## Sr2Cu2Cl7 [C2/m]
r²SCAN+rVV10 results
DOS effective mass m_d* of the conduction band: 2.6 m_0
N_C (300 K): 1e+20 cm⁻³
separation between the lowest conduction band and the next one of the same spin: 3.67 eV
E_CBM(opposite spin) − E_CBM: 3.43 eV
valence-band hole effective mass: 3.1 m_0
m*_DOS,h: 2.4 m_0

## Ca2ZrPd9 [P4/mmm]
r2SCAN results
ω_p: 3.51 eV
RMS Fermi velocity: 3.85 ×10⁵ m/s
ρλ: 18.9 ×10⁻¹⁶ Ω m²
ω_p,min: 3.39 eV
maximum plasma frequency: 3.57 eV
electrical resistivity times electron mean free path (ρ·λ) for transport along the best axis: 18.3 ×10⁻¹⁶ Ω m²

## CuSBr [P-3m1, No. 164]
r²SCAN+rVV10 results
S NQCC (absolute value): 25.3 MHz
highest nuclear quadrupole resonance frequency of sulfur: 12.6 MHz
electric field gradient (EFG) V_zz at bromine nuclei: -5.36 ×10²¹ V/m²
electric field gradient asymmetry η at the bromine nucleus: 0.05
Br NQCC (absolute value): 40.0 MHz
highest nuclear quadrupole resonance frequency of bromine: 20.0 MHz

## Y3RhIrPtZn3 [P-6, No. 174]
r2SCAN results
DOS at the Fermi level (SOC included): 0.56 per eV per atom
SOC-corrected cohesive energy: 4.54 eV atom⁻¹